[r²SCAN] In3Ga4Ge2 (P-62m): formation energy from the elements = 0.13 eV/atom
[r²SCAN] In3Au3Ca (Pmmn, orthorhombic): formation energy from the elements = -0.51 eV/atom
[r²SCAN+rVV10] SnNp3Tl2S8 (R3m, rhombohedral): formation energy from the elements = -1.26 eV/atom
[r²SCAN] Mo2Ta5Ti5 (C2/m, monoclinic): formation energy from the elements = -0.01 eV/atom
[r²SCAN] Na8Ti5O14 (P-1): formation energy from the elements = -2.75 eV/atom [measured: Na8Ti5O14 (phase not stated): formation enthalpy -1750 kcal/mol, or -2.8106 eV/atom (298 K)]
[r²SCAN] Nb10Ti (C2/m, monoclinic): formation energy from the elements = 0.01 eV/atom
[r²SCAN] Sn5Y (Pmmn, orthorhombic): formation energy from the elements = -0.19 eV/atom
[r²SCAN+rVV10] CdCaTl2Cl6 (P4mm, tetragonal): formation energy from the elements = -1.73 eV/atom
[r²SCAN] Pt3La (R-3m, rhombohedral): formation energy from the elements = -1.02 eV/atom
[r²SCAN+rVV10] CrSc2Tl3Se6 (C2/m, monoclinic): formation energy from the elements = -1.19 eV/atom
[r²SCAN+rVV10] Cu2SiTe3 (Fdd2, orthorhombic): formation energy from the elements = -0.09 eV/atom
[r²SCAN] Na2AlCO7P (P2_1/m, monoclinic): formation energy from the elements = -2.39 eV/atom
[r²SCAN] Ru2YGeC (Cmcm, orthorhombic): formation energy from the elements = -0.56 eV/atom
[r²SCAN] CaFe4Sn6 (Fmm2): formation energy from the elements = 0.01 eV/atom
[r²SCAN] Ti8C3P2N3 (P-3m1, trigonal): formation energy from the elements = -1.39 eV/atom
[r²SCAN] PtNbTiHf (P4mm, tetragonal): formation energy from the elements = -0.56 eV/atom
[r²SCAN] PaO(PO4) (C2/c): formation energy from the elements = -3.16 eV/atom
[r²SCAN] CmTaO4 (C2/c, monoclinic): formation energy from the elements = -3.42 eV/atom
[r²SCAN+rVV10] Pu2CuKTe4 (Cmcm, orthorhombic): formation energy from the elements = -1.18 eV/atom
[r²SCAN] ZnFr2F6 (Fm-3m, cubic): formation energy from the elements = -2.23 eV/atom
[r²SCAN] Pd2Rh3Fe2 (Cmmm, orthorhombic): formation energy from the elements = -0.05 eV/atom
[r²SCAN] CoMo3B3 (Cmcm, orthorhombic): formation energy from the elements = -0.48 eV/atom
[r²SCAN] CdNiTh (Cmcm, orthorhombic): formation energy from the elements = -0.39 eV/atom
[r²SCAN+rVV10] C7H5ClN2O (P2_1/c, monoclinic): formation energy from the elements = -0.16 eV/atom